Simulation summary

Within r²SCAN+D3(BJ), a rhodium-on-beryllium substitution (Rh_Be) in B3 beryllium selenide (on 1 of 27 sublattice sites) is found to have a net spin magnetic moment per cell of 3 μB and a largest atomic spin magnetic moment of 1.601 μB. Within r²SCAN+rVV10, Ni2Sc2Zn in Immm is found to have a density of states within about 0.2 eV of the Fermi energy of 0.593 states/eV per atom. Within vdW-DF3-opt1, a niobium-on-titanium substitution (Nb_Ti) in CuNi2Ti in Pmmn (on 1 of 8 sublattice sites) is found to have a density of states within about 0.4 eV of the Fermi energy of 0.559 states/eV per atom. Within DFT-LDA, AuSbSn in P2_13 is found to have a density of states within about 0.4 eV of the Fermi energy of 0.402 states/eV per atom. A neutral antimony-on-copper antisite defect (Sb_Cu) in Cu3Gd3Sb4 in I-43d (40-atom simulation cell, with respect to the elemental phases) was studied in r²SCAN (remark: doubtful), where its E_f equals 3.2 eV. the (0001) Au2In2Ni3 surface in R-3m (20.0 Å slab) was studied in GGA-PBEsol, where its work function φ equals 4.7 eV. the (11-20) InNbS2 surface in P-6m2 (4.9 Å slab) was studied in r²SCAN, where its calculated energy gap equals 0.0 eV. Within GGA-PBEsol, a fluorine-on-oxygen substitution (F_O) (next to 3 Hf) in lead hafnate in P-1 (on 1 of 18 sublattice sites) (remark: doubtful: it relaxed to a cell whose proportions differ from the given one's by over 8%) is found to have a substitution energy of 0.9 eV. Within rVV10, O8P2W in P-3m1 (remark: doubtful) is found to have a harmonic average of the effective mass of holes over crystal directions of 6.353 m0. Within r²SCAN-L, a zirconium-on-scandium substitution (Zr_Sc) in CInScTi2 in P2/m (on 1 of 6 sublattice sites) is found to have a density of states within about 0.4 eV of the Fermi energy of 0.710 states/eV per atom. Within r²SCAN, the (010) BaCuLaS3 surface in P2_1/m (4.1 Å slab) is found to have a mean nearest-neighbour (NN) spacing of 2.546 Å, a distance between the top and bottom atomic planes of the slab of 3.512 Å and a separation of the closest pair of atoms of 2.232 Å. PdPt2Si4 in R-3m was studied in r²SCAN+rVV10+SOC, where its density of states within about 0.4 eV of the Fermi energy equals 0.291 states/eV per atom.